LAK on r2SCAN geometries run on a-InGaZnO₄, O atom (bonded to 1 In, 1 Ga and 1 Zn; 3.21 Å from the defect) at an O vacancy holding one H (charge +1; as H on metal; the missing O was bonded to 2 Ga and 1 Zn; nearest metals Ga at 1.8 Å, Zn at 2.0 Å, Ga at 2.8 Å, Zn at 3.2 Å and In at 3.3 Å) (remark: such values missed their lab check; a learned potential made the glass) finished: ¹⁷O C_Q = 3.53 MHz